{"formula": "reaction Mo(CH2CHCHCH2)3* + O* → Mo(CH2CHCHCH2)2* + CH2CHCH(CH2)O* on Mo(110) precovered with 9.1 O per nm²", "case": "1.75 nm² of surface per periodic cell", "xc": "harmonic transition-state theory on r²SCAN+rVV10//rev-vdW-DF2", "remark": "the same calculation in rev-vdW-DF2 missed its lab check on clean surfaces' barriers; the barrier may be too high, as the path starts above the reactants' lowest state; the layer rearranges into a higher form than its reference, and a lower one may exist; only an estimate, as no saddle converged; may be too fast, as any rise to the separated fragments isn't counted", "log10 of the site-normalized forward rate constant in s⁻¹ at unit coverages, 200 °C": -24.7, "log10 of the site-normalized forward rate constant in s⁻¹ at unit coverages, 300 °C": -17.7, "log10 of the site-normalized forward rate constant in s⁻¹ at unit coverages, 400 °C": -12.8}
{"formula": "geminal-silanol-terminated α-quartz SiO2(0001) (9.7 OH nm⁻²)", "case": "etch step (*O)2SiF2 + HCl(g) + H2O(g) → (*O)SiClF2 + *OH + H2O(g) (HCl breaking the Si-O back bond, with H2O as the proton's relay), computational cell spanning 1.44 nm² in the surface plane", "xc": "HSE06-D3(BJ)//r²SCAN+rVV10", "remark": "not checked against measurements; a proton is already shared or passed in the adsorbed state", "E_coads (both molecules before reaction, negative when bound) [eV]": -1.14}
{"formula": "interstitial C near the interface of Al2O3 on 4H-SiC(0001)", "case": "0.7 Å into the amorphous Al2O3 from interface 1, the Si face, (0001), of 4H-SiC against Al2O3, bonded to 1 C + 3 Si at charge +2, bonded to 4 Si at charge -2", "xc": "TASK", "remark": "one site in one model; a metastable level in HSE06; includes a wider rearrangement of the stack; its depth differs with its charge; the same calculation in HSE06 missed its lab check", "thermodynamic transition level ε(+2/+1) relative to the 4H-SiC valence band maximum [eV]": 2.48}
{"formula": "monoclinic HfO2", "sg": "P21/c", "case": "Sc on Hf's site, charge +1, spin 1, about C1 symmetry, nucleus: Sc with 7 O at 2.11 to 2.21 Å, part of the defect, 2.16 Å from the atom with the most spin", "xc": "DD-PBE0 on HSE06 geometries", "remark": "not checked against measurements; a lower, rearranged state exists", "e²qQ/h of ⁴⁵Sc [MHz]": 9.27}
{"formula": "amorphous Ga2O3", "case": "H atom (of a hydroxyl; nearest O at 0.979 and 1.91 Å; its O has Ga at 2.05 Å (which has 6 O), Ga at 2.12 Å (5 O), Ga at 2.19 Å (5 O)) at interstitial H (charge +1; as a hydroxyl; nearest metals Ga at 2.5 Å, Ga at 2.5 Å, Ga at 2.6 Å, Ga at 2.8 Å and Ga at 2.8 Å)", "xc": "r2SCAN", "remark": "such values missed their lab check, which had only other elements; a learned potential made the glass", "C_Q (e²qQ/h) of ²H [MHz]": 0.253, "EFG asymmetry parameter η": 0.03}
{"formula": "La-doped polar orthorhombic HfO2 (Pca2₁) with La on 12.5% of cation sites and charge-compensating vacancies on 3.12% of O sites", "case": "single-domain (001) epitaxial film at +2% in-plane biaxial strain, single Hf28La4O62 SQS, 1 ∥ long axis, 3 ∥ polarization defined relative to the fluorite phase", "xc": "LDA", "remark": "not checked against measurements; the polar phase is strongly distorted", "stiffness tensor element c44 [GPa]": 75, "stiffness tensor element c55 [GPa]": 48, "stiffness tensor element c66 [GPa]": 73}
{"formula": "Ni3Al", "sg": "Pm-3m", "case": "Br trapped at a vacancy of Ni, Br next to 8 Ni and 4 Al", "xc": "r2SCAN", "remark": "not checked against measurements; run without spin, though r2SCAN would give the crystal moments; the small cell strains the interstitial, raising its energy", "vacancy trapping energy of interstitial bromine neglecting zero-point energy (positive when trapping is favorable) [eV]": 4.62, "interstitial Br–vacancy binding energy including zero-point energy (positive = attractive) [eV]": 4.65}
{"formula": "gaseous NbCl5(NCMe)", "case": "name: (acetonitrile)pentachloroniobium", "xc": "binary-encounter-Bethe (BEB) theory on Hartree-Fock orbitals with an ωB97M-V threshold", "remark": "not checked against measurements", "total ionization cross section at an incident electron energy of 100 eV [Å²]": 24.1, "total ionization cross section at an incident electron energy of 200 eV [Å²]": 19.0, "total ionization cross section at an incident electron energy of 500 eV [Å²]": 11.0, "total ionization cross section at an incident electron energy of 1000 eV [Å²]": 6.67}
{"formula": "wz-GaN:Ca,Si with 16.7% Ca and 16.7% Si as percentages of all cation sites", "case": "(0001) film, ε_xx = ε_yy = 0%, single SQS cell (Ga32Ca8Si8N48), single ferroelectric domain", "xc": "LDA", "remark": "not checked against measurements", "piezoelectric stress coefficient e33 [C/m²]": 0.90, "piezoelectric stress coefficient e31 [C/m²]": -0.49, "piezoelectric stress coefficient e15 [C/m²]": -0.34, "piezoelectric stress constant e31,f of a clamped thin film [C/m²]": -0.81}
{"formula": "RhSi", "sg": "Pnma", "case": "scandium impurity atoms dissolved, chemical potentials bounded by the elemental phases or spontaneous vacancy formation, competing compounds not considered", "xc": "PBEsol on r²SCAN geometries", "remark": "the same calculation in r2SCAN missed its lab check; this route is in doubt", "Rh-rich equilibrium activation enthalpy of diffusion via V_Rh, with its most stable site as the zero of energy [eV]": 7.42, "activation energy for Rh-vacancy-mediated diffusion at equilibrium under Si-rich conditions, referenced to the most stable site [eV]": 3.73}
{"formula": "amorphous In-Ga-O with In:Ga = 1:5", "case": "O atom (bonded to 3 Ga; 2.65 Å from the defect) at interstitial H (charge -1; as H on metal; nearest metals Ga at 1.5 Å, Ga at 3.0 Å, Ga at 3.0 Å, Ga at 3.2 Å and Ga at 3.3 Å)", "xc": "HSE06 on r²SCAN geometries", "remark": "such values missed their lab check; a learned potential made the glass; usually not the lowest form at this charge", "¹⁷O NMR quadrupolar coupling parameter C_Q [MHz]": 5.70}
{"formula": "BAs (F-43m) at 3.12% Si occupancy of the B site (1.1×10²¹ Si atoms per cm³)", "case": "neutral dopants on a regular lattice, r2SCAN cell of the dopant-free crystal, SOC off", "xc": "r2SCAN", "remark": "not checked against measurements", "number of free electrons per dopant atom": 1}